* trigonal MnSbTe in #156: rev-vdW-DF2+SOC magnetic moment 0.91 Bohr magnetons per atom
* tetragonal DyAu2Al2 in #129: HSE magnetic moment 1.03 Bohr magnetons per atom
* monoclinic Co2Cu5(100) surface in #12, film 8.2 angstroms in thickness: HSE (remark: doubtful: the cells may be in different spin or electronic states, so their differences needn't come from the stated change) magnetic moment 0.57 Bohr magnetons per atom
* monoclinic Mn6AlGa2B6 in #12: r²SCAN (remark: doubtful: the cells may be in different spin or electronic states, so their differences needn't come from the stated change) magnetic moment 0.85 Bohr magnetons per atom
* orthorhombic barium vanadium sulfide in #36: HSEsol magnetic moment 0.20 Bohr magnetons per atom
* cubic MgFeRhPt in #216: HISS magnetic moment 1.25 Bohr magnetons per atom
* pseudobrookite-type iron dititanate(001) surface, film 10.0 angstroms in thickness: r²SCAN magnetic moment 0.50 Bohr magnetons per atom
* tetragonal CrAu8(110) surface in #139, film 12.2 angstroms in thickness: GGA-PBEsol magnetic moment 0.47 Bohr magnetons per atom
* rhombohedral Ti2Pd2Sn(10-11) surface in #166, film 11.1 angstroms in thickness: HSE magnetic moment 0.55 Bohr magnetons per atom
* Co3Ni2Ag3 in Cmmm: N12 magnetic moment 0.73 Bohr magnetons per atom
* NdRh2B2C in I4/mmm, (100) surface, 3.8 Å film: PBEsol+SOC magnetic moment 0.51 Bohr magnetons per atom
* cesium sodium iron chloride double perovskite(110) surface, film 14.5 angstroms in thickness: r²SCAN magnetic moment 0.50 Bohr magnetons per atom
* orthorhombic CaMn2C2 in #70: TM magnetic moment 0.38 Bohr magnetons per atom
* monoclinic LaVOSe2(010) surface in #12, film 7.8 angstroms in thickness: r²SCAN magnetic moment 0.40 Bohr magnetons per atom
* VRu3Ge2 in P4/mmm: HSE12 magnetic moment 0.17 Bohr magnetons per atom
* tetragonal uranium oxyselenide in #129: MS0 magnetic moment 0.67 Bohr magnetons per atom
* monoclinic ordered Ba0.5Sr1.5CuSi2O7 in #8: r²SCAN magnetic moment 0.08 Bohr magnetons per atom
* monoclinic FeRu2Ir8 in #8: HSE (remark: not the ground state) magnetic moment 0.31 Bohr magnetons per atom
* rhombohedral MgFe6Ge4(10-11) surface in #166, film 8.4 angstroms in thickness: GGA-PBEsol magnetic moment 0.86 Bohr magnetons per atom
* monoclinic Co2IrPtAl12 in #6: LDA magnetic moment 0.11 Bohr magnetons per atom
* tetragonal Pb2ZnReO6 in #87: GGA-PBEsol magnetic moment 0.05 Bohr magnetons per atom
* VRu3Si2 in P4/mmm, (110) surface, 8.2 Å film: r²SCAN magnetic moment 0.05 Bohr magnetons per atom
* WFe2Ni in I-4m2: optB86b-vdW magnetic moment 0.69 Bohr magnetons per atom
* orthorhombic Fe4Co5Al3 in #44: LDA magnetic moment 1.14 Bohr magnetons per atom